Crystal, Space group, Case, Functional, Remark, Result
PdPtFe6, Fm-3m, -, MS2, -, density of states within about 0.2 eV of the Fermi level 1.010 states/eV per atom; spin polarisation near the Fermi level -70.83 %; largest spin moment on one atom 2.865 μB
Zn2CuCaSe4, I-42m, +2.4% [110] uniaxial strain, vdW-DF-C09, "doubtful: the average over energy may be far from the value at the Fermi level itself, and can even change the other way", density of states within about 0.2 eV of the Fermi level 0.964 states/eV per atom